Within DFT-r2SCAN, orthorhombic NaLaPd<sub>2</sub>In<sub>4</sub> (No. 38) is found to have a worst-axis ρ<sub>0λ</sub> of 24.9 ×10⁻¹⁶ Ω m².

orthorhombic MgPt<sub>4</sub>Al<sub>3</sub> (No. 51) was studied in DFT-r2SCAN, where its ε″ (interband, 0.5 eV) equals 46, its ε″ (interband, 0.75 eV) equals 54, its ε″ (interband, 1 eV) equals 51, its ε″ (interband, 1.25 eV) equals 24, its ε″ (interband, 1.5 eV) equals 19 and its ε″ (interband, 2 eV) equals 13.

Within DFT-r2SCAN, BaCaAu4Sn2 (R-3m) is found to have a Ba 5p orbital occupancy per atom of 6.0, a Ba 5p-band center vs. E<sub>F</sub> (occupied states) of -13.64 eV, an Au 5d orbital occupancy per atom of 9.8, an Au 5d-band center vs. E<sub>F</sub> (occupied states) of -4.54 eV, a Sn 5s orbital occupancy per atom of 1.7 and a Sn 5s-band center vs. E<sub>F</sub> (occupied states) of -7.13 eV.

monoclinic KTiCl<sub>4</sub> (No. 15) was studied in DFT-HSE06, where its calculated band gap equals 2.6 eV.

monoclinic CrTa<sub>2</sub>O<sub>5</sub>N (No. 7) was studied in r2SCAN+U, where its Ta–N nearest-neighbor distance equals 1.91 angstrom, its Ta–O nearest-neighbor distance equals 1.95 angstrom and its Cr–N nearest-neighbor distance equals 2.00 angstrom.

Within DFT-r2SCAN, CaAg2TeS4 (Imma) is found to have a zz component of the Ca electric-field-gradient tensor in its principal axis system of 1.03 ×10²¹ V/m², an electric field gradient asymmetry η at the calcium nucleus of 0.33, a magnitude of the Ca quadrupole coupling constant of 1.01 MHz, a maximum calcium nuclear quadrupole resonance (NQR) frequency of 0.215 MHz, a zz component of the Te electric-field-gradient tensor in its principal axis system of -5.18 ×10²¹ V/m² and an electric field gradient asymmetry η at the tellurium nucleus of 0.68.

cubic Cs2RbInF6 (Fm-3m) was studied in DFT-r2SCAN, where its formation energy equals -3.0 eV per atom.

trigonal TlErGeBr<sub>6</sub> (No. 149) was studied in r2SCAN+rVV10, where its formation energy equals -1.3 eV per atom.